{"formula": "Ag3 Li1", "sg": "Pm3̄m", "xc": "PBEsol+D3(BJ)", "softest optical mode frequency at q = 0 (negative if unstable) [1/cm]": 124.3}
{"formula": "Co1 Fe1 Ni2", "sg": "Pmm2", "xc": "GGA-PBE", "net magnetization [μ_B/atom]": 1.37}
{"formula": "Cd2 S1 Se3 Sn2", "sg": "Pm", "case": "pressurized to 2 GPa", "xc": "rev-vdW-DF2", "calculated density [g/cm³]": 6.332, "mean NN distance [angstrom]": 2.742, "average of the 3 shortest interatomic distances from the Cd site [angstrom]": 2.768}
{"formula": "As2 In7 P5", "sg": "R3m", "xc": "WC", "remark": "doubtful: the gap is so narrow that the bands may be inverted", "electron effective mass m* [m₀]": 0.03}